Within HSE06 ΔSCF on r2SCAN geometries, an O atom (neighbours Zn at 1.97 Å (which has 4 O), Zn at 2.05 Å (4 O), Zn at 2.07 Å (5 O), In at 2.10 Å (6 O)) in amorphous In-Zn oxide (In:Zn = 1:2) (defect-free, quenched sample 5) (remark: not checked against measurements; a learned potential made the glass) is found to have an O 1s chemical shift in binding energy, referenced to the average of all O sites in the defect-free film of -0.30 eV.
Within HSE06 ΔSCF, an O atom (bonded to 2 Hf at 1.94 to 1.98 Å with an angle of 165°; 3.3 Å from the defect's centre; 2.3 Å into the amorphous HfO2 from the interface) at a Ge dangling bond (backed by two Ge and one O) with added F (charge 0; 0.2 Å into the amorphous HfO2 from the interface) in a stack of HfO2-on-germanium system with (001) substrate orientation (remark: atoms' shifts narrowly missed their lab check; one small model of the interface) is found to have an O 1s BE shift vs. the same atom without the defect of -0.21 eV.
Within HSE06 ΔSCF on r2SCAN geometries, an O atom (neighbours In at 2.06 Å (which has 4 O), In at 2.13 Å (6 O), In at 2.13 Å (6 O), In at 2.46 Å (6 O)) in amorphous In-Zn oxide (In:Zn = 5:1) (defect-free, quenched sample 5) (remark: not checked against measurements; a learned potential made the glass) is found to have an O 1s chemical shift in binding energy, referenced to the average of all O sites in the defect-free film of 0.06 eV.
An O atom (in C5CrO5; bonded to C, and to Hf of the surface; one of 2 alike) of the adsorbed product of the step Cr(CO)6 → Cr(CO)5* + CO on monoclinic HfO2(-111) hydroxylated to 2.3 bridged and 2.3 terminal OH groups/nm² (coverage = 0.76/nm2) was studied in PBEsol ΔSCF on r2SCAN+rVV10 geometries (remark: not checked against measurements; the product may have lower forms; less sure, as electrons probably drifted into a level that the hole pulls down), where its O 1s core-electron binding energy shift (ΔCEBE) relative to O bound to C in an isolated Cr(CO)6 molecule equals -1.40 eV.